r²SCAN on HSE06 geometries gives Mn incorporated on the Zr sublattice in monoclinic ZrO2 (charge +1, spin 2, about C1 symmetry, nucleus: O with 3 Zr at 2.05 to 2.19 Å, 4.1 Å from the atom with the most spin) a quadrupole coupling eQVzz/h of ¹⁷O of 0.90 MHz and a net spin on the atom (in its Voronoi cell) of 0.044 electrons. PBEsol on HSE06 geometries gives a defect pair of S incorporated on the O sublattice and S incorporated on the O sublattice in monoclinic HfO2 in No. 14 (charge +1, spin 1/2, on the O site with 3 Hf at a mean 2.08 Å and the O site with 3 Hf at a mean 2.08 Å, about C1 symmetry, nucleus: O with 4 Hf at 2.14 to 2.26 Å, 2.97 Å from the atom with the most spin) (remark: this charge is never the stable one; the sign means little, as η is near 1) a quadrupole coupling eQVzz/h of ¹⁷O of -0.59 MHz. r²SCAN on HSE06 geometries gives Cd incorporated on the Mg sublattice in cubic MgO in No. 225 (charge +1, spin 1/2, about D2h symmetry, nucleus: O with 6 Mg at 2.09 to 2.12 Å, 2.94 Å from the atom with the most spin, mean of 4 alike) a quadrupole coupling eQVzz/h of ¹⁷O of 0.19 MHz and a net spin on the atom (in its Voronoi cell) of 0.013 electrons. r²SCAN on HSE06 geometries predicts that a defect pair of the H interstitial and the Y vacancy in cubic Y2O3 (charge -1, spin 1/2, on the Y site with 6 O at a mean 2.28 Å, about C1 symmetry, nucleus: O with 4 Y at 2.28 to 2.35 Å, 2.81 Å from the atom with the most spin) (remark: this charge is never the stable one; the sign means little, as η is near 1) has a quadrupole coupling eQVzz/h of ¹⁷O of 1.27 MHz. PBEsol on HSE06 geometries predicts that a defect pair of Zr incorporated on the Si sublattice and Hf incorporated on the Si sublattice in quartz (SiO2) in No. 154 (charge -1, spin 1/2, about C1 symmetry, nucleus: O with 1 Hf at 1.92 Å and 1 Zr at 1.98 Å, 1.98 Å from the atom with the most spin) (remark: a lower, rearranged state exists; the sign means little, as η is near 1) has a quadrupole coupling eQVzz/h of ¹⁷O of 1.46 MHz. r²SCAN on HSE06 geometries predicts that interstitial H next to interstitial H in ZrSiO4 in I41/amd (charge +1, spin 1/2, about C1 symmetry, nucleus: O with 1 Si at 1.62 Å and 2 Zr at 2.22 to 2.25 Å, 2.25 Å from the atom with the most spin) (remark: this charge is never the stable one) has a quadrupole coupling eQVzz/h of ¹⁷O of 2.72 MHz and a net spin on the atom (in its Voronoi cell) of 0.029 electrons.